Formula & Case & experimental value & Method & Remark & Result \\
\hline
NbIr on AlGaAs2(001) & - & - & r2SCAN with HSE06 band edges & this method failed its lab check & n-type SBH 0.79 eV; p-type SBH 0.95 eV \\
tetragonal MgF$_2$(101) contacted by monoclinic MoO$_2$(010) & - & - & r2SCAN+rVV10 with HSE06 band edges & this method failed a lab check: a barrier's change between two metals on one substrate & n-type SBH 3.93 eV; p-type SBH 5.70 eV \\
ZrSi on BeTe(110) & - & - & r2SCAN with HSE06 band edges & this method failed a lab check: a barrier's change between two contacts on one III–V crystal; this method failed a lab check: a barrier's change between two nitrides or other such compounds on Si or Ge & n-type SBH 1.29 eV; p-type SBH 1.12 eV \\
Fm-3m Cu(100) on Pnnm FeP2(101) & - & - & r2SCAN+rVV10 with HSE06 band edges & this method failed a lab check: a barrier's change between two metals on one substrate & n-type SBH 0.88 eV; p-type SBH 0.74 eV \\
tetragonal ZnSnSb$_2$(100) contacted by cubic ThGe(100) & - & - & r2SCAN+rVV10 with HSE06 band edges & this method failed a lab check: a barrier's change between two metals on one substrate & n-type SBH 0.21 eV; p-type SBH 0.15 eV \\
Be5Au on AlGaN2(0001) & - & - & r2SCAN with HSE06 band edges & this method failed its lab check & n-type SBH -0.11 eV; p-type SBH 4.29 eV \\
ScAg$_4$ on Ge(001) & - & - & r2SCAN with HSE06 band edges & this method failed its lab check & n-type SBH 0.31 eV; p-type SBH 0.35 eV \\
monoclinic La$_2$Si$_2$O$_7$(011) contacted by rhombohedral B$_{13}$C$_2$(01$\bar{1}$2) & - & - & r2SCAN+rVV10 with HSE06 band edges & this method failed a lab check: a barrier's change between two metals on one substrate & n-type SBH 2.87 eV; p-type SBH 4.07 eV \\
Tl on 4H-SiC(0001) & - & - & r2SCAN with HSE06 band edges & this method failed its lab check & n-type SBH 1.07 eV; p-type SBH 2.06 eV \\
amorphous Si0.8Ga0.2O1.38N0.35 on Ga2AsSb & - & - & r2SCAN with hybrid band edges & a learned potential made the glass; this method failed its lab check & conduction band offset (barrier for electrons) 2.849 eV; valence band offset (barrier for holes) 3.535 eV \\
single-layer PtSe$_2$ on a VSe$_2$ electrode & - & - & r2SCAN+rVV10 with HSE06 band edges & this method failed a lab check: a barrier's change between two contacts, against spectra & n-type SBH 0.991 eV; p-type SBH 0.75 eV \\
TiRe on Si(111) & - & - & r2SCAN with HSE06 band edges & this method failed its lab check & n-type SBH 0.26 eV; p-type SBH 0.86 eV \\
Ag on 6H-SiC(0001) & - & Ag on SiC (6H): Schottky barrier for electrons = 1.1 eV (300 K, n-type, C face, I-V), Schottky barrier for holes = 1.15 eV (p-type, photoresponse) & r2SCAN with HSE06 band edges & this method failed its lab check & n-type SBH 1.52 eV; p-type SBH 1.39 eV \\
PdSn on c-BN(110) & - & - & r2SCAN with HSE06 band edges & this method failed its lab check & n-type SBH 2.42 eV; p-type SBH 3.36 eV \\
Re(0001)/GaN(11$\bar{2}$0) & - & Re on GaN: Schottky barrier for electrons = 1.06 eV (n-type, chemically cleaned, air-exposed, C-V) & r2SCAN+rVV10 with HSE06 band edges & - & n-type SBH 1.04 eV \\
N_Si substitutional impurity at the Er$_3$Si$_5$(11$\bar{2}$1)∥Si(001) interface & 1.69×10¹⁴ per cm² & - & HSE06 hybrid DFT & another sort of site lies lower; a lone dopant may differ; an idealized interface; the same calculation in r2SCAN failed its lab check & electron Schottky barrier height 0.73 eV; valence-band Schottky barrier 0.42 eV \\
Cr on 3C-SiC(001) & - & Cr on SiC: Schottky barrier for electrons = 1.2 eV (300 K, n-type; average where reported values spread) & r2SCAN with HSE06 band edges & this method failed its lab check & n-type SBH 0.65 eV; p-type SBH 1.57 eV \\
cubic BAs(110) contacted by hexagonal Ho(10$\bar{1}$1) & - & - & r2SCAN+rVV10 with HSE06 band edges & this method failed a lab check: a barrier's change between two metals on one substrate; 4f levels left out & n-type SBH 1.31 eV; p-type SBH 0.44 eV \\
trigonal La$_2$O$_3$(01$\bar{1}$1) contacted by cubic Al(110) & - & - & r2SCAN+rVV10 with HSE06 band edges & this method failed a lab check: a barrier's change between two metals on one substrate & n-type SBH 1.48 eV; p-type SBH 3.79 eV \\
hexagonal WSe$_2$(0001) contacted by cubic LiGa(111) & - & - & r2SCAN+rVV10 with HSE06 band edges & this method failed a lab check: a barrier's change between two metals on one substrate & n-type SBH 0.33 eV; p-type SBH 1.09 eV \\
Nb$_3$Ir on 4H-SiC(000$\bar{1}$) & - & - & r2SCAN with HSE06 band edges & this method failed its lab check & n-type SBH 1.40 eV; p-type SBH 1.74 eV \\
Pd on AlAs(001) & - & Pd on AlAs: Schottky barrier for electrons = 1 eV (300 K, n-type, highest reported value) & r2SCAN with HSE06 band edges & this method failed a lab check: a barrier's change between two contacts on one III–V crystal; this method failed a lab check: a barrier's change between two nitrides or other such compounds on Si or Ge & n-type SBH 0.97 eV; p-type SBH 1.02 eV \\
Pt(001) on SrO-ended SrTiO3(001) (cubic perovskite structure) & - & - & r2SCAN+rVV10 with HSE06 band edges & - & n-type SBH 1.33 eV \\
a-P$_2$Zr$_2$O$_9$/Si interface & - & - & r2SCAN with hybrid band edges & a learned potential made the glass; this method failed its lab check & conduction band offset (barrier for electrons) 2.319 eV; valence band offset (barrier for holes) 4.177 eV \\
cubic GaN(110) contacted by orthorhombic Cu$_3$Al(100) & - & - & r2SCAN+rVV10 with HSE06 band edges & this method failed a lab check: a barrier's change between two metals on one substrate & n-type SBH 1.13 eV; p-type SBH 1.87 eV \\
tetragonal CdSiAs$_2$(110) contacted by hexagonal TaS$_2$(0001) & - & - & r2SCAN+rVV10 with HSE06 band edges & this method failed a lab check: a barrier's change between two metals on one substrate & n-type SBH 1.05 eV; p-type SBH 0.40 eV \\
CuPd(110)/rutile-type GeO$_2$(110) & - & - & r2SCAN+rVV10 with HSE06 band edges & - & n-type SBH 1.20 eV \\
Rh(001)/tetragonal zirconia-type ZrO$_2$(101) & - & - & r2SCAN+rVV10 with HSE06 band edges & - & n-type SBH 2.21 eV \\
monoclinic As$_2$Se$_3$(010) contacted by cubic CoAl(110) & - & - & r2SCAN+rVV10 with HSE06 band edges & this method failed a lab check: a barrier's change between two metals on one substrate & n-type SBH 1.50 eV; p-type SBH 0.46 eV \\
trigonal Si$_3$N$_4$(10$\bar{1}$0) contacted by tetragonal Zr$_5$Te$_4$(110) & - & - & r2SCAN+rVV10 with HSE06 band edges & this method failed a lab check: a barrier's change between two metals on one substrate & n-type SBH 2.83 eV; p-type SBH 3.31 eV \\
ScPd$_3$ on 6H-SiC(0001) & - & - & r2SCAN with HSE06 band edges & this method failed its lab check & n-type SBH 1.25 eV; p-type SBH 1.65 eV \\
Ti$_3$Cu$_4$ on InAs(001) & - & - & r2SCAN with HSE06 band edges & this method failed its lab check & n-type SBH -0.43 eV; p-type SBH 0.68 eV \\